- orthorhombic Mn3Fe2Co2 (Fmmm): PBEsol (remark: without LO-TO splitting) ω_max(Γ) 309 1/cm
- orthorhombic Ca2PtO4 (Cmmm), pressurized to 3 GPa: DD-PBE0 computed bandgap energy 3.69 eV
- tetragonal ZrSnSe2S2 (P-4): SevenNet-0 (machine-learned potential) atomic volume 33.0 A^3/atom
- Au2TiF6 (P-31m): HSE06 computed minimum direct band gap 2.484 eV
- tetragonal CaPt3B (P4mm): SCAN computed bandgap energy 0.00 eV
- tetragonal Pt3CuNiAl3 (I4mm), +2% equibiaxial strain in (100): PBEsol atomic volume 14.1 A^3/atom
- rhombohedral InSc2Al4N7 (R3m), (0001) in-plane biaxial strain of +2%, no out-of-plane cell relaxation: r²SCAN avg. NN distance rNN 1.960 Å, d_min(Sc–first shell) 2.069 Å, distance from scandium to the furthest atom in its first coordination sphere 2.151 Å
- Mg3TeSe2 (Immm), -1% biaxial strain in the (010) plane: HSE06 unit-cell parameter a 3.925 Å, b-axis length 5.671 Å, lattice parameter c 11.81 Å, density 4.529 g/cm³, avg. NN distance rNN 2.715 Å, d_min(Se–first shell) 2.671 Å
- trigonal Ca3Au2Zn2Sb4 (P-3m1): PBEsol N(E) within ~0.4 eV of EF 0.138 states/eV per atom
- hexagonal barium platinate (BaPtO3) (P63/mmc): WC ΔHf -1.71 eV/atom
- rhombohedral ordered Mg0.5Cd0.5Se (R3m): B3PW91 computed bandgap energy 2.53 eV
- tetragonal Mg2CdZn2Se5 (I-4m2), uniaxial strain ε = +1.2% along [100]: PET-MAD-S 1.6 (machine-learned potential) atomic volume 25.4 A^3/atom